Computed values

HSE06 on r2SCAN geometries run on amorphous InGaZnO4 (a-InGaZnO4), H atom (neighbours Zn at 1.73 Å (which has 4 O), Zn at 1.76 Å (4 O), In at 2.35 Å (5 O); nearest O at 2.26 and 2.33 Å) with the most spin in its sphere at interstitial H (charge 0; as H on metal; nearest metals Zn at 1.7 Å, Zn at 1.8 Å, In at 2.4 Å, Zn at 2.5 Å and In at 3.2 Å) (remark: a learned potential made the glass; this form is never the stable one in HSE06) finished: ¹H isotropic hyperfine parameter a = 822 MHz, principal hyperfine parameter Aii of ¹H (smallest in magnitude) = 819 MHz, intermediate-magnitude principal value of the ¹H hyperfine tensor = 823 MHz, A_max(¹H) (hyperfine principal value of largest magnitude) = 824 MHz